DFT results

Q: What does r²SCAN give for off-center Cl on Al's site in Al4Ca (space group I4/mmm) (the 4e Al site) (remark: a host atom left its site as it relaxed)?
A: The relaxation volume in a 180-site supercell is 10.1 Å3, the separation between the defect atom and its nearest Al neighbour is 2.23 Å and the Δr(Cl), displacement of the defect atom from the site centre is 1.08 Å.

Task: estimate the r²SCAN result for zirconium replacing hafnium in o-hafnium dioxide (space group Pca2$_1$, #29) (ground-state structure at each charge state q) (remark: not checked against measurements).
Answer: ΔV$_{rel}$ (q = -1, E$_F$ = E$_V$) 3.7 Å3 and ΔV$_{rel}$ (q = -1, E$_F$ = E$_C$) 1.9 Å3

Q: What does GGA-PBEsol give for magnesium on a lattice site in face-centered cubic cobalt (remark: the same calculation in RPBE missed its lab check)?
A: The Ω$_{rel}$ is 4.7 Å3, the slope of the defect formation energy versus biaxial strain in the (111) plane (tensile positive) is -102 meV/% and the strain derivative of the defect formation energy under uniaxial tension along [100] is -19 meV/%.

Task: estimate the DD-r²SCAN result for a tin–vacancy defect pair (Sn$_{Ga}$–V$_{O}$) in beta-gallia (ground-state structure at each charge state q) (remark: not checked against measurements).
Answer: ΔV$_{rel}$ (q = +1, E$_F$ = E$_V$) 1.9 Å3, ΔV$_{rel}$ (q = +1, E$_F$ = E$_C$) 9.1 Å3, dΔE_f/dε for (001) in-plane biaxial strain (positive in tension), q = +1, ε$_F$ = 0 at the VBM -51 meV/% and strain sensitivity of the charged-state formation energy at the VBM, q = +1, uniaxial tensile stress along [100], signed per unit tensile strain 19 meV/%

Q: What does GGA-PBEsol give for interstitial hydrogen in wurtzite aluminum nitride (space group P6$_3$mc, #186) (at the global minimum of its migration energy profile) (remark: not checked against measurements)?
A: The ΔV$_{rel}$ (q = -1, E$_F$ = E$_V$) is 3.7 Å3 and the ΔV$_{rel}$ (q = -1, E$_F$ = E$_C$) is -2.9 Å3.

Task: estimate the DD-r²SCAN result for a vacancy of Al next to a vacancy of O in θ-Al2O3 (space group C2/m) (in its lowest form at each charge) (remark: not checked against measurements).
Answer: ΔV$_{rel}$ (q = +1, E$_F$ = E$_V$) -0.9 Å3 and ΔV$_{rel}$ (q = +1, E$_F$ = E$_C$) 6.3 Å3

Q: What does DD-r²SCAN give for antimony replacing indium in c-indium sesquioxide (ground-state structure at each charge state q) (remark: not checked against measurements)?
A: The ΔV$_{rel}$ (q = +2, E$_F$ = E$_V$) is -1.4 Å3, the ΔV$_{rel}$ (q = +2, E$_F$ = E$_C$) is 10.0 Å3, the dΔE_f/dε for (001) in-plane biaxial strain (positive in tension), q = +2, ε$_F$ = 0 at the VBM is 16 meV/%, the dE_f/dε for uniaxial stress ∥ [110] (ε > 0 in tension, q = +2, E$_F$ = E$_{VBM}$, min. over orientations) is -15 meV/% and the max ∂E$_{form}$/∂ε for [110] uniaxial stress, tension positive, maximum taken over orientations, charge state q = +2, ε$_F$ = VBM is 26 meV/%.

Q: What does r²SCAN give for Bi on Zn's site in wurtzite ZnO (space group P63mc) (in its lowest form at each charge) (remark: not checked against measurements)?
A: The ΔV$_{rel}$ (q = +1, E$_F$ = E$_V$) is 15.2 Å3, the ΔV$_{rel}$ (q = +1, E$_F$ = E$_C$) is 16.9 Å3, the dΔE_f/dε for (001) in-plane biaxial strain (positive in tension), q = +1, ε$_F$ = 0 at the VBM is -153 meV/% and the strain sensitivity of the charged-state formation energy at the VBM, q = +1, uniaxial tensile stress along [100], signed per unit tensile strain is -40 meV/%.

Task: estimate the HSE result for interstitial B in InGaZnO4 (space group P2/m) (with its cations ordered, in the lowest form on its migration path) (remark: a rival form or path lies close; not checked against measurements).
Answer: ΔV$_{rel}$ (q = +3, E$_F$ = E$_V$) 20.3 Å3 and ΔV$_{rel}$ (q = +3, E$_F$ = E$_C$) 31.4 Å3

Task: estimate the HSE result for a vacancy–hydrogen defect pair (V$_{C}$–H$_{i}$) in 4H-silicon carbide (ground-state structure at each charge state q) (remark: not checked against measurements).
Answer: ΔV$_{rel}$ (q = +1, E$_F$ = E$_V$) 1.1 Å3, ΔV$_{rel}$ (q = +1, E$_F$ = E$_C$) 1.5 Å3, dΔE_f/dε for (001) in-plane biaxial strain (positive in tension), q = +1, ε$_F$ = 0 at the VBM 26 meV/%, dE_f/dε for uniaxial stress ∥ [100] (ε > 0 in tension, q = +1, E$_F$ = E$_{VBM}$, min. over orientations) -29 meV/% and max ∂E$_{form}$/∂ε for [100] uniaxial stress, tension positive, maximum taken over orientations, charge state q = +1, ε$_F$ = VBM 90 meV/%

Task: estimate the r²SCAN result for a phosphorus–vacancy defect pair (P$_{Si}$–V$_{Si}$) in C54 titanium disilicide (space group Fddd, #70) (at the global minimum of its migration energy profile) (remark: a rival form or path lies close; not checked against measurements).
Answer: Ω$_{rel}$ -2.3 Å3

Q: What does r²SCAN give for a vacancy on the silicon sublattice in nickel disilicide (space group Fm$\bar{3}$m, #225) (remark: the real crystal may never be dilute in its defects)?
A: The relaxation volume in a 192-site supercell is -9.3 Å3 and the shortest vacancy–Ni distance is 2.43 Å.

Task: estimate the HSE result for an oxygen–oxygen defect pair (O$_{i}$–O$_{i}$) in A-lanthanum(III) oxide (ground-state structure at each charge state q) (remark: not checked against measurements).
Answer: ΔV$_{rel}$ (q = -4, E$_F$ = E$_V$) 33.1 Å3, ΔV$_{rel}$ (q = -4, E$_F$ = E$_C$) 29.8 Å3, dΔE_f/dε for (001) in-plane biaxial strain (positive in tension), q = -4, ε$_F$ = 0 at the VBM -334 meV/%, dE_f/dε for uniaxial stress ∥ [100] (ε > 0 in tension, q = -4, E$_F$ = E$_{VBM}$, min. over orientations) -92 meV/% and max ∂E$_{form}$/∂ε for [100] uniaxial stress, tension positive, maximum taken over orientations, charge state q = -4, ε$_F$ = VBM 15 meV/%

Q: What does RPBE give for rhodium replacing nickel in MnP-type nickel monosilicide (remark: not checked against measurements)?
A: The Ω$_{rel}$ is 4.7 Å3, the slope of the defect formation energy versus biaxial strain in the (001) plane (tensile positive) is -20 meV/% and the strain derivative of the defect formation energy under uniaxial tension along [100] is -24 meV/%.

Q: What does r²SCAN give for interstitial arsenic in rutile stannic oxide (space group P4$_2$/mnm, #136) (at the global minimum of its migration energy profile) (remark: depends on the cell's size; a rival form or path lies close; not checked against measurements)?
A: The ΔV$_{rel}$ (q = +3, E$_F$ = E$_V$) is 17.0 Å3 and the ΔV$_{rel}$ (q = +3, E$_F$ = E$_C$) is 42.7 Å3.

Task: estimate the r²SCAN result for scandium on the aluminum site in ScAl (space group Pm$\bar{3}$m, #221).
Answer: relaxation volume in a 108-site supercell 13.0 Å3 and Bader charge of the Sc antisite atom 1.08 e